Calculated properties

Nitrogen displaced off-center from the aluminum lattice site in Al₃Ru₂ (space group #139) (Al (2a) site) was studied in GGA-PBEsol (remark: it's magnetic in only some functionals), where its on-site magnetic moment of the N point defect, component along the net moment of the supercell equals 0.00 μ_B.